PBEsol run on Nb3Al in Pm-3n, #223, chemical (antisite) disorder, LRO parameter 0.00, ordered = 1, random = 0 finished: shortest distance from Al to the nearest Al = 2.51 Å, shortest distance from Al to the nearest Nb = 2.57 Å, shortest distance from Nb to the nearest Nb = 2.50 Å
RPBE run on Co in P6_3/mmc, #194, Pt_Co at a basal <a>-type edge dislocation, slip vector 1/3⟨11-20⟩, slip plane (0001), line sense along ⟨1-100⟩, linear defect density 1 per 8.7 Å finished: distance from Pt to its nearest atom (at the core) = 2.53 Å, Löwdin charge of Pt (at the core) = -0.02 e, Hirshfeld moment of Pt (at the core) = 0.32 μB, distance of its best site from the core's centre = 4.3 Å, excess Voronoi volume of its best site in the clean core = 6.7 %
optB88-vdW on rev-vdW-DF2 geometries run on theta-TaN(0001) terminated by Ta, ordered monolayer of the phosphonic acid C10H6F17O3P (R-PO(OH)2 → RPO3H* + ½ H2, R = 1H,1H,2H,2H-perfluorodecyl), grafting density 3.84 molecules/nm², 2 per simulation cell (remark: not checked against measurements; the uncoated surface has a lower, rebuilt form; a head's P has sunk onto the metal, so it's no plain phosphonate; a packing that reacted further is lower, so the layer may not last; a proton has passed between the heads, so the equation gives their average form) finished: reaction energy per molecule (from the uncoated surface and the gas, negative if favourable) = -4.63 eV
ωB97X-D3(BJ) run on gas-phase protolysis MgCp2 + HCl → MgCpCl + CpH finished: activation entropy at 298 K and 1 bar (from separated reactants, singlet path) = -124.6 J/(mol K), zero-point contribution to the activation enthalpy (from separated reactants, singlet path) = 1.3 kJ/mol
HSE06 at r2SCAN's lattice run on theta-Al2O3 in C2/m, N on O's site next to a vacancy of Al, charge +4, at a 3-fold site of O, Cs symmetry, local vibrational mode: the 3rd highest of 3, mostly of atoms other than the defect's N (remark: its lab check passed, but had no case like this; the structure may be metastable in r2SCAN) finished: harmonic wavenumber (100-site cell, one k-point) = 1170 cm-1
ωB97X-D3(BJ) run on the gas-phase ligand exchange ReCl5 + Al(CH3)3 → Re(CH3)Cl4 + Al(CH3)2Cl finished: Re-Cl distance (reacting bond in the first reactant) = 2.29 Å, Re-Cl Mayer bond order (reacting bond in the first reactant) = 1.04, Hirshfeld charge on the Re in the first reactant = 0.46 e, Al-C distance (reacting bond in the second reactant) = 1.96 Å, Al-C Mayer bond order (reacting bond in the second reactant) = 1.05, Hirshfeld charge on the Al in the second reactant = 0.59 e
DD-r2SCAN run on HfSiO4 in I4_1/amd, #141, nearest-neighbor P_Si–F_O pair, lowest formation energy configuration for each q (remark: the pair may not be bound; not checked against measurements) finished: lowest principal value of the elastic dipole (positive if it expands the crystal) (charge +2, Fermi level at the valence band top) = -0.7 eV, middle principal value of the elastic dipole (positive if it expands the crystal) (charge +2, Fermi level at the valence band top) = 0.4 eV, highest principal value of the elastic dipole (positive if it expands the crystal) (charge +2, Fermi level at the valence band top) = 4.9 eV
r2SCAN+rVV10 run on isolated nitrogen atom on freestanding graphene with a one-ring, six-atom nanopore whose 6 rim carbons are replaced by oxygen, at its deepest site (remark: bonds of the sheet break open; new bonds form within the sheet) finished: distance from the sheet's mid-plane = 0.17 Å, Bader charge of N = -1.16 e, magnetic moment in the PAW sphere of N = 0.22 μB, shortest distance from the guest N to the sheet's C = 1.32 Å, largest displacement of an atom of the sheet = 2.38 Å, net spin moment = 1 μB
r2SCAN run on H diffusion along the coincidence interface of W(001) with TiN(001), matched at 8:9 surface cells, rotated by 45°, TiN strained by -0.2% and -0.2% (remark: this method missed its lab check; an idealized interface) finished: segregation energy from its most stable site in bulk W (negative if bound) = -1.22 eV
HSE06 run on baddeleyite-type HfO2, nearest-neighbor Ta_Hf–La_Hf pair, charge +1, spin 1/2, about C1 symmetry, nucleus: O with 1 O at 2.09 Å and 4 Hf at 2.21 to 2.49 Å, 2.09 Å from the atom with the most spin finished: isotropic ¹⁷O hyperfine coupling a = -75.0 MHz, axial ¹⁷O hyperfine coupling b (A∥ = a + 2b) = -76.4 MHz, quadrupole coupling eQVzz/h of ¹⁷O = -7.25 MHz, field-gradient asymmetry η = 0.04, net spin on the atom (in its Voronoi cell) = 0.469 electrons, net s spin on the atom (in its PAW sphere) = 0.012 electrons
r2SCAN+rVV10 run on (0001)-oriented β-Si3N4 with 6.0 NH2 and 6.0 NH surface species per nm², band of the Mo-C stretch of C bonded to Mo and O (mixed with the torsion of NH2 bonded to Si; the lower in wavenumber of 2 such; one mode per cell) at the reacting site after the step Mo(CO)6 → Mo(CO)5* + CO, 1.5 nm² supercell (remark: not checked against measurements; the product may have lower forms; less sure, as it couples to atoms that were held) finished: infrared intensity (per cell, field normal to the surface) = 0.0 km/mol
HISS run on an N dangling bond (backed by two Si and one Ga) with O in place of the N near the interface of Si3N4 on the polar faces of Al0.25Ga0.75N, 1.3 Å into the amorphous Si3N4 from interface 1, the metal face, (0001), of Al0.25Ga0.75N against Si3N4 (remark: one site in one model; shallow levels aren't counted) finished: stable charge across the gap of Al0.25Ga0.75N = 0.00 e